First-principles data

[PBEsol] lanthanum monotelluride (LaTe) [Pm-3m]: enthalpy of formation = -1.5 eV per atom [measured: LaTe (Fm-3m): formation enthalpy = -279.2 kJ/mol (298 K, Knudsen effusion mass spectrometry)]
[SevenNet-l3i5+D3(BJ) (machine-learned potential)] cesium nickel chloride (Cs3NiCl5) [I4/mcm]: enthalpy of formation = -1.6 eV per atom
[revPBE] calcium vanadium oxide (Ca3VO4) [Pm-3m]: enthalpy of formation = -2.4 eV per atom
[SevenNet-0 (machine-learned potential)] K2SnF6 [P-3m1]: enthalpy of formation = -2.7 eV per atom
[LDA] cadmium chloride (CdCl2) [P-3m1]: enthalpy of formation = -1.3 eV per atom [measured: CdCl2 (R-3m): formation enthalpy = -391.5 kJ/mol, or -1.353 eV/atom (298 K)]
[PET-OMat-S (machine-learned potential)] Mg2Cd2STe3 [Pmm2]: enthalpy of formation = -0.7 eV per atom
[rev-vdW-DF2] HgSiNP [P-6m2]: enthalpy of formation = 1.2 eV per atom
[rev-vdW-DF2] Ti3GeO8 [P2/m] (remark: doubtful: it includes the strain energy of another functional's geometry): enthalpy of formation = -2.9 eV per atom
[PBEsol] CaCrCl5 [C2/c]: enthalpy of formation = -1.6 eV per atom
[r²SCAN] PbB2SnO6 [R-3]: enthalpy of formation = -2.2 eV per atom
[PBE] hafnium tin oxide (Hf4SnO10) [C2/m] (remark: doubtful: it includes the strain energy of another functional's geometry): enthalpy of formation = -3.0 eV per atom
[LDA] niobium tin sulfide (NbSnS4) [P-3m1]: enthalpy of formation = -0.8 eV per atom
[revPBE] SnSi2Ge3 [P3m1]: enthalpy of formation = 0.1 eV per atom
[optB88-vdW] ordered In0.5Ga0.25Al0.25O [P-31m] (remark: doubtful: it includes the strain energy of another functional's geometry): enthalpy of formation = -2.0 eV per atom
[PBEsol] Ti4AlC2Bi [P-6m2]: enthalpy of formation = -0.7 eV per atom
[PBEsol] copper zinc oxide (CuZn2O3) [Cm]: enthalpy of formation = -1.1 eV per atom